Within DD-r2SCANH with spin-orbit coupling, magnesium selenate (space group Cmcm, orthorhombic) is found to have a calculated bandgap energy of 7.61 eV. ScAlCO (space group R-3m) was studied in DFT-HSE06, where its calculated bandgap energy equals 1.18 eV. Within DFT-r2SCAN, Ba3Co2Si2F4 (space group I4/mmm, tetragonal) (no spin) is found to have a calculated bandgap energy of 0.00 eV. NaCaYF6 (space group Imm2, orthorhombic) was studied in DFT-HSE06, where its calculated bandgap energy equals 9.24 eV. CuNi7Mn2O10 (space group C2/m, monoclinic) was studied in r2SCAN+U, where its calculated bandgap energy equals 0.50 eV. Ti3Fe2Al3 (space group P4/mmm, tetragonal) was studied in DFT-PBE, where its calculated bandgap energy equals 0.00 eV. Within DFT-HSE06, SrCaO2 (space group R-3m, rhombohedral) is found to have a calculated bandgap energy of 4.93 eV. Within DFT-HSE06, Ag4BaS3 (space group P4/mmm, tetragonal) is found to have a calculated bandgap energy of 0.99 eV. MoCl2 (space group C2/m) was studied in r2SCAN+U+rVV10, where its calculated bandgap energy equals 3.48 eV. Cu3Ag2AuSi (space group R-3m, rhombohedral) was studied in DFT-r2SCAN, where its calculated bandgap energy equals 0.00 eV. When TlBr (CsCl type, Pm-3m) is measured, the band gap is 2.68 eV. orthorhombic thallium bromide was studied in DFT-HSE06, where its calculated bandgap energy equals 2.69 eV. Within DFT-HSE06, SrBeCm2O5 (space group I4/mcm, tetragonal) is found to have a calculated bandgap energy of 4.84 eV. Ba3Ho4O9 (space group R3, rhombohedral) was studied in DFT-HSE06 (remark: 4f levels left out), where its calculated bandgap energy equals 5.12 eV. K3Sc2Sb3 (space group C2/m, monoclinic) was studied in DFT-HSE06, where its calculated bandgap energy equals 1.23 eV. LiCaN (space group Pnma, orthorhombic) was studied in an optimally tuned hybrid, where its calculated bandgap energy equals 2.63 eV. Within HSEsol, Cd2SiTe4 (space group P-42m, tetragonal) is found to have a calculated bandgap energy of 1.74 eV.